First-principles data

compound & space group & method & remark & result & measured \\
\hline
Fe2TeO6 & P42/mnm & r2SCAN & not the ground state & density of states N(E) averaged over approximately EF ± 0.4 eV 0.286 states/eV per atom; spin polarisation near the Fermi level 23.13 %; maximum local spin moment 3.616 μ_B & ordered moment = 4.2 μB (tetragonal, for Fe, neutron diffraction) \\
Cr3TaCN3 & P3m1 & PBEsol & - & density of states N(E) averaged over approximately EF ± 0.4 eV 0.498 states/eV per atom & - \\